Computed values

* SnAlAgTe$_{3}$S (P1): DFT (PBEsol) (remark: doubtful) ε$_{s}$ 15
* ordered Sr$_{0.5}$Ca$_{0.5}$O (I4$_{1}$/amd): DFT (r2SCAN) ε$_{s}$ 20
* BeRb$_{4}$As$_{2}$ (R-3m), in the Cs$_{4}$BeAs$_{2}$ lattice: DFT (PBEsol) (remark: doubtful) ε$_{s}$ 10
* ordered Cs$_{3}$Au$_{2}$Br$_{0.5}$Cl$_{0.5}$ (I4/mmm): DFT (PBEsol) ε$_{s}$ 9
* Ga$_{2}$Na$_{2}$OSe$_{3}$ (C2): DFT (PBEsol) ε$_{s}$ 11
* alpha-PbO2-type tin dioxide (Pbcn), +5.4% shear deformation between [010] and [100]: r2SCAN+D3(BJ)-ATM ε$_{s}$ 12; vs observed: unstrained SnO2 (cassiterite, P42/mnm): static permittivity 14 (natural mineral grains)
* Al$_{4}$NP$_{3}$ (P-4m2): SG4 (remark: doubtful) ε$_{s}$ 12
* Sn$_{2}$CN$_{4}$ (Aea2): DFT (r2SCAN) ε$_{s}$ 10
* ordered In$_{0.2}$Al$_{0.8}$Sb$_{0.2}$As$_{0.8}$ (Imm2), under biaxial strain of +1.5% in the (001) plane: DFT (r2SCAN) ε$_{s}$ 12
* PbSnAu$_{2}$Ag$_{2}$O$_{4}$ (C2): DFT (PBEsol) (remark: doubtful) ε$_{s}$ 16
* ordered Rb$_{2}$Se$_{0.5}$Te$_{0.5}$ (R-3m), under biaxial strain of -1.2% in the (11-20) plane: DFT (PBEsol) ε$_{s}$ 6
* YAgK$_{2}$I$_{6}$ (R3): DFT (PBEsol) ε$_{s}$ 11